First-principles data

r2SCAN ΔSCF on HSE06 geometries predicts that an added B atom (bonded to 1 O at 1.37 Å and 2 N at 1.46 to 1.51 Å; 4.0 Å into the amorphous Si4O5N2 from the interface) at a Si dangling bond (backed by two N and one O) with B in place of the Si (charge 0; 4.0 Å into the amorphous Si4O5N2 from the interface) in a stack of Si4O5N2 on Si(001) (remark: atoms' shifts narrowly missed their lab check; one small model of the interface; a final state kept from drawing electrons into an empty level) has a core-level B 1s binding energy (from the valence band maximum of Si, calibrated to one measured line) of 192.38 eV.